First-principles data

- SiO2 (amorphous, surface OH: 4.1 nm⁻²), band of the bend of CH bonded to two C and Ru (mixed with the C-C stretch of CH bonded to two C and Ru; the 3rd highest in wavenumber of 4 such; 2 modes per cell) at the reacting site before the step O-H* + O-Ru(C5H5)* → (O)2Ru* + CpH (earlier: RuCp2 binds at O-H and loses Cp as CpH), cell area 1.5 nm²: rev-vdW-DF2 (remark: not checked against measurements; one small patch, and a learned potential made the glass) IR intensity per cell from the dynamic dipole normal to the surface 6.1 km/mol
- bare Cu(111), band of the skeletal bend at CH bonded to two C and Ru (mixed with the antisymmetric Ru-C stretch of CH bonded to two C and Ru; 2 modes per cell) at the reacting site after the step RuCp2 → Ru(C5H5)* + C5H5*, 0.9 nm² cell: r2SCAN+rVV10 (remark: not checked against measurements; the product may have lower forms) IR intensity per cell from the dynamic dipole normal to the surface 0.1 km/mol
- clean Ru(0001), band of the symmetric Ru-C stretch of CH3 bonded to three Ru (one mode per cell) at the reacting site before the step Me* → CH2* + H* (earlier: Me is adsorbed alone), cell area 1.0 nm²: rev-vdW-DF2 (remark: not checked against measurements) IR intensity per cell from the dynamic dipole normal to the surface 0.2 km/mol
- adsorbate-free amorphous InGaZnO4, band of the rock of CH3 bonded to Al (the 2nd highest in wavenumber of 4 such; one mode per cell) at the reacting site before the step AlMe2* → AlMe* + Me* (earlier: AlMe3 monomer dissociates at its bond to Me), cell area 1.2 nm²: rev-vdW-DF2 (remark: not checked against measurements; one small patch, and a learned potential made the glass) IR intensity per cell from the dynamic dipole normal to the surface 18 km/mol
- hydroxylated α-Al2O3(0001) surface with 15.3 bridging OH groups per nm², band of the antisymmetric Si-C stretch of CH3 bonded to Si (mixed with the Al-O stretch of OH bonded to two Al; rock of CH3 bonded to Si; 2 modes per cell) at the reacting site before the step O-SiMe3* + TiCl4 → O-TiCl3* + SiMe3Cl (earlier: SiMe3(NMe2) binds at O-H and loses NMe2 as HNMe2), cell area 1.4 nm²: r2SCAN+rVV10 (remark: not checked against measurements) IR intensity per cell from the dynamic dipole normal to the surface 13 km/mol
- clean Mo(110), band of the in-plane vibration of H bonded to three Mo (mixed with the up-and-down vibration of H bonded to three Mo; the lower in wavenumber of 2 such; one mode per cell) at the reacting site after the step Et* → CH2=CH2* + H* (earlier: Et is adsorbed alone), cell area 1.1 nm²: DFT-PBEsol (remark: not checked against measurements; the product may have lower forms) IR intensity per cell from the dynamic dipole normal to the surface 0.1 km/mol
- otherwise H-covered Si(110), band of the symmetric Ga-C stretch of CH3 bonded to Ga (one mode per cell) at the reacting site after the step Ga(CH3)3(g) → Ga(CH3)2* + CH3* (at two bonded surface atoms (bare Si and bare Si)), 1.3 nm² cell: DFT-PBEsol (remark: not checked against measurements; the product may have lower forms; rough, from few k-points) integrated IR absorption intensity per cell, summed over both in-plane polarisations 6.5 km/mol
- HfO2 (amorphous, surface OH: 6.7 nm⁻²), band of the O-H stretch of OH bonded to two Hf (the lower in wavenumber of 2 such; one mode per cell) at the reacting site after the step O-HfCl3* + H2O → O-HfCl2(OH)* + HCl (earlier: HfCl4 binds at O-H and loses Cl as HCl), cell area 1.2 nm²: rev-vdW-DF2 (remark: not checked against measurements; one small patch, and a learned potential made the glass; the product may have lower forms) IR intensity per cell from the dynamic dipole normal to the surface 12 km/mol
- GaN(10-10), with one NH2 on each top Ga and one H on each top N, band of the antisymmetric deformation of CH3 bonded to Si (6 modes per cell) at the reacting site after the step N-H* + SiMe3(NMe2) → N-SiMe3* + HNMe2, 1.0 nm² cell: DFT-PBEsol (remark: not checked against measurements; another conformer than in r2SCAN+rVV10; the product may have lower forms) IR intensity per cell from the dynamic dipole normal to the surface 5.0 km/mol
- amorphous Si3N4 with 4.3 F and 4.3 NH per nm², band of the antisymmetric Si-N stretch of NH bonded to two Si (one mode per cell), cell area 1.2 nm²: DFT-PBEsol (remark: not checked against measurements; one small patch, and a learned potential made the glass; rough, from few k-points) integrated IR absorption intensity per cell, summed over both in-plane polarisations 290 km/mol
- clean Ir(111), band of the antisymmetric deformation of CH3 bonded to C (mixed with the bend of CH bonded to two C and Ru; 2 modes per cell) at the reacting site after the step Ru(EtCp)2 → C14H17Ru* + H* (Ru(EtCp)2 dissociates at a C-H bond of an ethyl's CH3), cell area 1.0 nm²: rev-vdW-DF2 (remark: not checked against measurements; the product may have lower forms) IR intensity per cell from the dynamic dipole normal to the surface 1.1 km/mol
- (001)-oriented Si0.5Ge0.5 (2×1 surface, H-capped apart from the active site), band of the symmetric Ge-H stretch of GeH3 bonded to Si (2 modes per cell) at the reacting site after the step Ge2H6(g) → GeH3* + GeH3* (at the two atoms of one dimer (bare Si and bare Si)), cell area 2.5 nm²: DFT-PBEsol (remark: not checked against measurements; the product may have lower forms; rough, from few k-points) integrated IR absorption intensity per cell, summed over both in-plane polarisations 110 km/mol